Computed values

## wurtzite gallium nitride (P63mc, hexagonal), iron on the gallium site
r²SCAN results
unpaired electron count at charge +2: 3
unpaired electron count at charge +1: 4
unpaired electron count at charge 0: 5
unpaired electron count at charge -1: 4
local magnetic moment on the Fe atom in charge state +2, within its PAW sphere: 2.82 Bohr magnetons
local magnetic moment on the Fe atom in charge state +1, within its PAW sphere: 3.47 Bohr magnetons

## N_O in a-InGaZnO4, q = -1, nitride configuration, d(N–Zn) = 1.97 Å, d(N–In) = 2.09, 2.17, 2.23 Å
r²SCAN results
remark: a learned potential made the glass
highest harmonic wavenumber of the defect with the host atoms frozen: 646 cm-1
Bader charge of that N: -1.52 e

## dimerized (100) face of Si0.5Ge0.5 (2×1 reconstruction, every dimer atom singly H-terminated), reaction Ge-H* + BuSH → Ge-SBu* + H2 (BuSH = butanethiol), lateral cell area: 1.22 nm²
r2SCAN+rVV10 results
remark: this method missed its lab check on barriers; one random arrangement of the alloy
activation barrier relative to the adsorbed state: 1.70 eV
TS energy relative to separated reactants: 1.31 eV

## Mo(110), with half a layer of O in threefold hollows (2×1), C atom (in C6H6Mo; bonded to H, 2 C and Mo; one of 6 alike) of reacted Mo(C6H6)2 (split into C6H6Mo (on Mo and O) and C6H6 (with no bond to the surface)), coverage 0.89 per nm²
r2SCAN on r2SCAN+rVV10 geometries results
remark: other products may be lower
ground-state QTAIM charge of C: -0.14 e
Bader charge on C in the core-hole state, including the charge of the hole: -1.28 e
adsorbate's uptake of Bader electrons in response to core ionisation (overstates the charge transfer): 0.85
range of initial-state C 1s core-level shifts among like atoms (max − min): 0.26 eV

## B-Ta2O5 (C2/c), F on O's site, on the 8f site with 2 Ta neighbours at a mean 1.92 Å
r²SCAN results
unpaired electron count at charge +1: 0.0
unpaired electron count at charge 0: 1

## gaseous RuH(CO)3, name: tricarbonylhydridoruthenium
ωB97X-D3(BJ) results
Hirshfeld charge on Ru: 0.23 e
Hirshfeld charge on H: -0.13 e
lowest net charge of one carbonyl ligand from Hirshfeld population analysis: -0.07 e
highest net charge on an individual carbonyl ligand from Hirshfeld population analysis: -0.02 e
Hirshfeld spin population on the Ru atom: 0.98
Hirshfeld spin population on the H atom: 0.00

## free pair of neutral nickel and cesium atoms, lowest-lying state found, measured from the free-atom dissociation limit
scalar-relativistic CCSD(T) results
remark: not checked against measurements; less sure, as one determinant describes the pair poorly
pair potential V(r) at r = 0.5 Å: 2221.1 eV
pair potential V(r) at r = 2 Å: 1.000 eV
pair potential V(r) at r = 2.2 Å: 0.088 eV

## amorphous In-Ga-Zn oxide (In:Ga:Zn = 3:1:2), O atom (bonded to 1 In and 3 Zn; 3.48 Å from the defect) at an O vacancy holding one H (charge -1; as H on metal; the missing O was bonded to 3 In and 1 Zn; nearest metals In at 1.7 Å, In at 2.1 Å, In at 2.5 Å, In at 2.7 Å and Zn at 3.7 Å)
LAK on r2SCAN geometries results
remark: such values missed their lab check; a learned potential made the glass; it may ionize in a larger cell; metals trap two of the electrons, and in HSE06 such forms are almost never as stable as charge +1
NQCC C_Q for ¹⁷O: 2.37 MHz